First-principles data

| formula | symmetry | method | remark | bulk modulus [GPa] |
|---|---|---|---|---|
| trigonal Al2As3In | P3m1 | PET-MAD-S 1.6 (machine-learned potential) | - | 64 |
| Cr3TiN | R-3m | MACE-MPA-0 (machine-learned potential) | doubtful | 211 |